Computed values

When a neutral O monovacancy in monoclinic Cl<sub>2</sub>O<sub>2</sub>Pb<sub>2</sub>Sr (space group C2/m) (28-atom supercell) is calculated with r²SCAN+rVV10, the mean outward shift of the defect site's first shell of neighbours is -0.054 Å and the largest shift of a host atom is 0.288 Å. We ran r2SCAN on a neutral Ge monovacancy (5-fold site) in tetragonal Ca<sub>2</sub>CuGe<sub>3</sub>Pt<sub>4</sub> (space group P-4m2) (30-atom supercell) and found that its mean outward shift of the defect site's first shell of neighbours is -0.398 Å and its largest shift of a host atom is 1.282 Å. When a neutral Sb-on-As antisite in triclinic AsIn<sub>4</sub>Sb<sub>3</sub> (space group P-1) (32-atom supercell) is calculated with PBEsol, the mean outward shift of the defect site's first shell of neighbours is 0.147 Å and the largest shift of a host atom is 0.161 Å. We ran r2SCAN on a neutral O monovacancy in cubic CaO<sub>4</sub>Rh<sub>3</sub> (space group Pm-3n) (32-atom supercell) and found that its mean outward shift of the defect site's first shell of neighbours is -0.259 Å and its largest shift of a host atom is 0.259 Å. We ran r2SCAN on a neutral Si-on-Au antisite (8-fold site) in tetragonal Au<sub>6</sub>CaSi<sub>2</sub> (space group P4/mmm) (36-atom supercell) and found that its mean outward shift of the defect site's first shell of neighbours is -0.066 Å and its largest shift of a host atom is 0.226 Å. We ran r2SCAN on a neutral Ni-on-Co antisite in orthorhombic CoCuNiO<sub>4</sub> (space group Imma) (28-atom supercell) and found that its mean outward shift of the defect site's first shell of neighbours is 0.018 Å and its largest shift of a host atom is 0.024 Å. When a neutral F monovacancy (4-fold site) in trigonal CsF<sub>6</sub>RbTe (space group P3) (27-atom supercell) is calculated with HSE06, the mean outward shift of the defect site's first shell of neighbours is 0.244 Å and the largest shift of a host atom is 1.030 Å. We ran r2SCAN on a neutral Ca-on-Bi antisite in hexagonal Bi<sub>3</sub>Ca<sub>5</sub>O<sub>12</sub> (space group P-62m) (40-atom supercell) and found that its mean outward shift of the defect site's first shell of neighbours is 0.137 Å and its largest shift of a host atom is 0.161 Å. We ran r2SCAN on a neutral S-on-Ti antisite in TiS2 (space group I4/m) (36-atom cell) and found that its mean outward shift of the defect site's first shell of neighbours is 0.031 Å and its largest shift of a host atom is 0.162 Å. When a neutral Sn-on-Pt antisite (site 1 of 2) in trigonal Pt<sub>2</sub>Se<sub>8</sub>SnTi (space group P3m1) (36-atom supercell) is calculated with r²SCAN+D3(BJ), the mean outward shift of the defect site's first shell of neighbours is 0.164 Å and the largest shift of a host atom is 0.183 Å. We ran r²SCAN+D3(BJ) on a neutral Te monovacancy (site 1 of 4) in monoclinic AsTe<sub>2</sub> (space group P2<sub>1</sub>) (36-atom supercell) and found that its mean outward shift of the defect site's first shell of neighbours is 0.101 Å and its largest shift of a host atom is 0.604 Å. We ran r2SCAN on a neutral Hf vacancy in Hf2Mo4CN5 (space group C2) (36-atom cell) and found that its mean outward shift of the defect site's first shell of neighbours is 0.056 Å and its largest shift of a host atom is 0.246 Å. When a neutral O monovacancy (site 2 of 3) in Ruddlesden-Popper Mn<sub>2</sub>O<sub>7</sub>Sr<sub>3</sub> (48-atom supercell) is calculated with r2SCAN (remark: not the ground state), the mean outward shift of the defect site's first shell of neighbours is 0.140 Å and the largest shift of a host atom is 0.164 Å. We ran r2SCAN on a neutral S monovacancy in trigonal S<sub>3</sub>Zr<sub>2</sub> (space group P-31c) (40-atom supercell) and found that its mean outward shift of the defect site's first shell of neighbours is -0.022 Å and its largest shift of a host atom is 0.191 Å. We ran r2SCAN on a neutral Co-on-Mo antisite in monoclinic Co<sub>4</sub>MoTa (space group C2/m) (36-atom supercell) and found that its mean outward shift of the defect site's first shell of neighbours is -0.022 Å and its largest shift of a host atom is 0.060 Å. When a neutral Ni monovacancy (next to 3 Co and 9 Ni) in rhombohedral CoNi<sub>4</sub> (space group R-3m) (35-atom supercell) is calculated with PBEsol, the mean outward shift of the defect site's first shell of neighbours is -0.026 Å and the largest shift of a host atom is 0.029 Å.